Computed values

[r2SCAN+rVV10] free-standing rhombohedral (R3) HfO2(111) slab with 3 cation layers, bare slab, face polarity assigned from the unrelaxed cut, indices in the 5.1 × 5.1 × 5.1 Å basis (remark: not checked against measurements; the film left that phase as it relaxed, and what it became depends on the search): half the slab's total excess 2D stress along the 7.13 Å lattice vector (tensile positive) = 5.10 N/m, surface excess stress per side of the slab, at right angles to the 7.13 Å cell axis (negative if compressive) = 5.60 N/m, magnitude of the excess shear stress per face along the 7.13 Å cell edge = 0.43 N/m